{"compound": "amorphous In-Ga-Zn-O (In:Ga:Zn = 1:4:1)", "system": "O atom (neighbours Ga at 1.81 Å (which has 4 O), Zn at 1.92 Å (4 O), Zn at 1.97 Å (4 O); 2.63 Å from the defect) at an O vacancy (charge +2; the missing O was bonded to 2 Ga and 2 Zn; nearest metals Ga at 2.0 Å, Zn at 2.4 Å, Ga at 2.8 Å, Zn at 2.9 Å and Zn at 3.3 Å)", "method": "HSE06 ΔSCF on r2SCAN geometries", "remark": "not checked against measurements; a learned potential made the glass; without the cell's charged background, about 0.2 eV higher per unit of positive charge", "ΔE_B(O 1s) with respect to the pristine-film O average [eV]": -0.18}
{"compound": "adsorbate-free Pt(111)", "system": "O atom (in OH; bonded to H, and to 2 Pt of the surface) of the adsorbed product of the step H2O → OH* + H* (H2O dissociates at a bond to H), θ = 0.94 nm⁻²", "method": "PBEsol ΔSCF on r2SCAN+rVV10 geometries", "remark": "not checked against measurements; the program warned about the relaxation's electronic state; the product may have lower forms", "XPS chemical shift of O 1s vs. O bonded to 2 H in H₂O(g) (adsorbate-free surface work function added) [eV]": -3.50}
{"compound": "amorphous In-Ga oxide (In:Ga = 1:2)", "system": "O atom (neighbours Ga at 1.87 Å (which has 4 O), Ga at 1.88 Å (4 O), Ga at 1.91 Å (4 O)), defect-free, quenched sample 5", "method": "HSE06 ΔSCF on r2SCAN geometries", "remark": "not checked against measurements; a learned potential made the glass", "ΔE_B(O 1s) with respect to the pristine-film O average [eV]": 0.63}
{"compound": "adsorbate-free Al(111)", "system": "O atom (bonded to C, and to Al of the surface) of intact adsorbed HCOOH, θ = 0.91 nm⁻²", "method": "PBEsol ΔSCF on r2SCAN+rVV10 geometries", "remark": "not checked against measurements", "O 1s binding energy shift relative to O bonded to C in gas-phase HCOOH (work function of the adsorbate-free surface added) [eV]": -3.58}
{"compound": "low quartz (silica)", "system": "Li interstitial defect complexed with Ge incorporated on the Si sublattice, charge +1, atom: O with 1 Si at 1.64 Å, 1 Ge at 1.77 Å and 1 Li at 1.93 Å, 1.8 Å from the defect", "method": "PBEsol ΔSCF on r2SCAN geometries", "remark": "such values missed their lab check", "binding-energy shift of the O 1s photoemission peak from its position in the defect-free material [eV]": 1.22}
{"compound": "amorphous InGaZnO4 with 6.9 OH per nm²", "system": "O atom (in a molecule with no bond to the surface; bonded to C; one of 2 alike) of intact adsorbed CoCp(CO)2, coverage 0.86 per nm²", "method": "PBEsol ΔSCF on r2SCAN+rVV10 geometries", "remark": "not checked against measurements; one small patch, and a learned potential made the glass; the surface is metastable, as it has a lower form", "core-level O 1s binding-energy shift (relative to O bonded to C in gaseous CoCp(CO)2) [eV]": -0.49}
{"compound": "SiO2 on Si(001) (model 3)", "system": "O atom (bonded to 2 Si at 1.61 to 1.62 Å with an angle of 155°; 4.2 Å from the defect's centre; 0.3 Å into the amorphous SiO2 from the interface) at a Si vacancy with added 4 H (charge 0; 3.4 Å into the Si from the interface) in a stack", "method": "PBEsol ΔSCF on HSE06 geometries", "remark": "atoms' shifts narrowly missed their lab check; one small model of the interface", "XPS binding-energy shift of O 1s from the same atom's defect-free value [eV]": 0.04, "initial-state contribution to the O 1s core-level shift relative to the same atom without the defect [eV]": -0.01, "final-state component of the O 1s CLS vs. the same atom in the defect-free cell [eV]": 0.05}
{"compound": "amorphous In-Zn-O with In:Zn = 1:2", "system": "O atom (neighbours Zn at 1.84 Å (which has 3 O), Zn at 1.89 Å (4 O), In at 2.02 Å (5 O); 3.56 Å from the defect) at an O vacancy (charge 0; the missing O was bonded to 1 In and 3 Zn; nearest metals Zn at 1.7 Å, In at 2.4 Å, Zn at 2.4 Å, Zn at 2.7 Å and Zn at 3.0 Å)", "method": "HSE06 ΔSCF on r2SCAN geometries", "remark": "not checked against measurements; a learned potential made the glass", "ΔE_B(O 1s) with respect to the pristine-film O average [eV]": 0.02}
{"compound": "metal-insulator-metal stack (amorphous SiO₂, TiN(001) electrodes, O excess of 1.7 atoms/nm²)", "system": "added O atom (bonded to 6 Ti at 2.15 to 2.27 Å; 4.2 Å into the electrode from the electrode's outer plane) at O on N's site (4.2 Å into the electrode from the electrode's outer plane) in a stack", "method": "PBEsol ΔSCF on r2SCAN geometries", "remark": "atoms' shifts narrowly missed their lab check; one small model of the interface; the shift's zero is unsure by a few tenths of an eV; includes this model's interface dipole", "O 1s XPS chemical shift from the mean binding energy 3–5.5 Å from the metal electrode in defect-free amorphous SiO₂ [eV]": -1.03, "initial-state term of ΔE_B(O 1s) relative to the mean E_B at 3–5.5 Å from the metal in defect-free amorphous SiO₂ [eV]": 1.16, "final-state (screening) contribution to the O 1s binding-energy shift with respect to the mean peak position 3–5.5 Å from the metal in amorphous SiO₂ without the defect [eV]": -2.19}
{"compound": "Hf₀.₅Zr₀.₅O₂/SiO₂/Si(001)", "system": "O atom (bonded to 2 Si at 1.63 to 1.65 Å with an angle of 166°; 4.7 Å from the defect's centre; 2.6 Å into the amorphous SiO2 from the Si/SiO2 interface at the channel's lower face) at an O vacancy (charge 0; 0.9 Å into the amorphous Hf0.5Zr0.5O2 from the SiO2/Hf0.5Zr0.5O2 interface nearest the channel's lower face) in a stack", "method": "r2SCAN ΔSCF on HSE06 geometries", "remark": "atoms' shifts narrowly missed their lab check; one small model of the interface", "O 1s core-level shift (CLS) referenced to the mean binding energy within the a-SiO₂ on the channel's upper side in the absence of the defect [eV]": -0.03}
{"compound": "amorphous In-Ga-Zn oxide (In:Ga:Zn = 3:2:1)", "system": "O atom (neighbours Ga at 1.97 Å (which has 5 O), In at 2.15 Å (6 O), Zn at 2.16 Å (4 O), Ga at 2.27 Å (5 O); 2.45 Å from the defect) at an O vacancy with one H 3.5 Å away (charge -1; as H on metal; the missing O was bonded to 1 Ga and 3 Zn; the metals nearest to the vacant site are Zn at 1.5 Å, Ga at 1.7 Å, Zn at 2.0 Å, In at 3.3 Å and Ga at 3.5 Å)", "method": "HSE06 ΔSCF on r2SCAN geometries", "remark": "not checked against measurements; a learned potential made the glass; metals trap two of the electrons, and in HSE06 such forms are almost never as stable as charge +1; without the cell's charged background, about 0.2 eV higher per unit of positive charge", "ΔE_B(O 1s) with respect to the pristine-film O average [eV]": -0.02}
{"compound": "As-terminated In₀.₅Ga₀.₅As(001) capped with Al₂O₃", "system": "O atom (bonded to 3 Al at 1.80 to 1.84 Å; 3.0 Å from the defect's centre; 1.8 Å into the amorphous Al2O3 from the interface) at an As dangling bond (backed by one Al, one Ga and one In) with O in place of the As (charge 0; 0.7 Å into the In0.5Ga0.5As from the interface) in a stack", "method": "PBEsol ΔSCF on HSE06 geometries", "remark": "atoms' shifts narrowly missed their lab check; one small model of the interface; the alloy is an ordered stand-in", "XPS binding-energy shift of O 1s from the same atom's defect-free value [eV]": -0.28, "initial-state contribution to the O 1s core-level shift relative to the same atom without the defect [eV]": -0.29, "final-state component of the O 1s CLS vs. the same atom in the defect-free cell [eV]": 0.01}